DFT results

According to mBEEF, VWSiC3 in P3m1 has a volume of 11 Å³/atom.

At the hybrid DFT (HSE06) level, orthorhombic F₅GaZn in Immm (+1.5% [100] uniaxial strain) shows a volume of 13 Å³/atom.